compound & space group & case & functional & cell volume per atom [Å^3/atom] \\
\hline
Cs2CuInBr6 & I4/mmm & +1.5% biaxial strain in the (110) plane & PET-OMat-S (machine-learned potential) & 36 \\
C2 N3 Zr5 & R$\bar{3}$m & (0001) in-plane biaxial strain of +3% & r²SCAN & 13 \\
Mg1 Pb4 S3 Se2 & Cm & - & PET-OMAD-S (machine-learned potential) & 25 \\
Na5AgF6 & P2/m & +0.8% uniaxial strain along [100] & PET-MAD-S 1.6 (machine-learned potential) & 13 \\